| Compound | Symmetry | System | Theory | Ionisation energy [eV] |
|---|---|---|---|---|
| CrTaO4 (010) surface | Cmmm, no. 65 | t_film = 6.6 Å | DFT-PBEsol | 5.03 |